Simulation summary

DFT-r2SCAN gives a (011)-oriented surface of MoZrN2 (space group Pnma) a surface formation energy of 2.14 J/m2.
DFT-r2SCAN predicts that a (001)-oriented surface of HgTa18Ge11 (space group C2) has a surface formation energy of 1.67 J/m2.
DFT-r2SCAN predicts that the (210) surface of WRu2Be (space group Fm-3m) has a surface formation energy of 3.43 J/m2.
DFT-r2SCAN gives the (021) surface of OsZn15Sn16As24N8 (space group P1) (remark: perhaps lowered by a distortion) a surface formation energy of 0.69 J/m2.